Simulation summary

When a neutral vacancy on the Sr sublattice (V_Sr) in ordered Ba0.5Sr0.5Te (#160) (28-atom supercell) is calculated with DFT-r2SCAN, the mean outward shift of the defect site's first shell of neighbours is 0.089 Å and the largest shift of a host atom is 0.170 Å. When a neutral vacancy on the In sublattice (V_In) (site 4 of 6) in In6AlSb7 (#1) (28-atom supercell) is calculated with DFT-PBEsol, the mean outward shift of the defect site's first shell of neighbours is -0.504 Å and the largest shift of a host atom is 0.640 Å. When a neutral Ti vacancy in Hf3Ti2Pt3 (P63/mcm) (32-atom cell) is calculated with DFT-r2SCAN, the mean outward shift of the defect site's first shell of neighbours is -0.072 Å and the largest shift of a host atom is 0.317 Å. We ran DFT-r2SCAN on a neutral vacancy on the Si sublattice (V_Si) in LaNi4Si (#65) (36-atom supercell) and found that its mean outward shift of the defect site's first shell of neighbours is 0.032 Å and its largest shift of a host atom is 0.129 Å.